Calculated properties

B substituting for C in Y3AlC (Pm-3m) (1 in 8) was studied in r²SCAN, where its substitution energy equals 1.88 eV.